At the PBEsol level, ordered Hf0.25Zr0.5Ti0.25O2 [Pm] (biaxial ε∥ = +2.4%, (001) plane) shows a lattice parameter a of 5.462 Å, a unit-cell edge length b of 3.490 Å, a cell length c of 7.458 Å, a mass density of 6.496 g/cm³, a mean nearest-neighbour distance of 2.016 Å and a minimum distance from Zr to its nearest neighbors of 2.048 Å.
At the PBE+U level, AgMnFeF6 [P321] shows a lattice parameter a of 9.312 Å and a cell length c of 5.270 Å.